Simulation summary

[harmonic transition-state theory on RPBE//rev-vdW-DF2] *Si₂H₆ → *SiH₃SiH₂ + *H on Mo(110) predosed with iodine to 6.2 atoms nm⁻², lateral cell area: 1.12 nm² (remark: any barrier to entering the layer is left out; the saddle is mainly another motion than the bond's breaking; may be too fast, as any rise to the separated fragments isn't counted; a reactant or product has no intact minimum): log10 of the reactive sticking coefficient at 300 °C, neglecting site blocking by the layer = -12.1
[harmonic transition-state theory on rev-vdW-DF2] the reaction Rh(CH2CHCHCH2)(Cp)* → Rh(Cp)* + CH2CHCHCH2* on Rh(111) precovered with 7.6 CO per nm², 1.57 nm² cell (remark: this method missed its lab check on clean surfaces' barriers; a lower path may have been missed; DFT didn't follow the whole path; may be too fast, as any rise to the separated fragments isn't counted): log10 of the reactive sticking coefficient at 300 °C, neglecting site blocking by the layer = 0.0
[harmonic transition-state theory on RPBE//rev-vdW-DF2] the reaction N2H4* → 2 NH2* on Ru(10-15) precovered with 1.8 PhEt per nm², 1.69 nm² cell, PhEt: ethylbenzene (remark: any barrier to entering the layer is left out): log10 of the reactive sticking coefficient at 300 °C, neglecting site blocking by the layer = -2.9
[harmonic transition-state theory on rev-vdW-DF2] the reaction Ir(MeCp)(cod)* → Ir(cyclo[C(CH2)CHCHCHCH])(cod)* + H* on Ir(111) precovered with 3.7 NH per nm², 1.61 nm² cell, cod: 1,5-cyclooctadiene (remark: this method missed its lab check on clean surfaces' barriers; the layer has a lower arrangement that the search missed; the search may have missed a lower arrangement of the layer; any barrier to entering the layer is left out; may be too fast, as any rise to the separated fragments isn't counted): log10 of the reactive sticking coefficient at 300 °C, neglecting site blocking by the layer = -6.1